Computed values

Au5In (P2/m) / r²SCAN / minimum Au–neighbor distance d_min: 2.877 Å